HSE gives H at an interstitial site in amorphous In-Ge oxide (In:Ge = 5:1 at. ratio) (155-atom sample no. 4, Fermi level at the conduction band minimum, against ½H2) (remark: a learned potential made the glass; not checked against measurements) a min. E_f over sites (charge state +1) of -1.40 eV and a minimum E_form over sites (q = -1, non-hydride structures omitted at q = -1) of 0.78 eV.